{"compound": "tetragonal HfVCN", "space_group": "P4/mmm", "method": "DFT-PBEsol", "remark": "doubtful", "density of states within about 0.4 eV of the Fermi level [states/eV per atom]": 0.621}
{"compound": "hexagonal Ti4GaSn", "space_group": "P-6m2", "system": "1/1 superlattice", "method": "DFT-PBEsol", "density of states within about 0.4 eV of the Fermi level [states/eV per atom]": 0.929}
{"compound": "rhombohedral LiAg", "space_group": "R-3m", "system": "1/1 superlattice", "method": "r²SCAN+D4", "density of states within about 0.4 eV of the Fermi level [states/eV per atom]": 0.306, "Drude plasma energy (mean over directions) [eV]": 7.996, "Drude plasma energy (in the basal plane) [eV]": 8.475, "Drude plasma energy (along c) [eV]": 6.940, "resistivity times mean free path, ρλ (mean over directions) [10⁻¹⁶ Ω m²]": 8.886, "resistivity times mean free path, ρλ (in the basal plane) [10⁻¹⁶ Ω m²]": 8.148}
{"compound": "orthorhombic PtPdGe2", "space_group": "Pmc2_1", "method": "DFT-PBE", "density of states within about 0.4 eV of the Fermi level [states/eV per atom]": 0.288}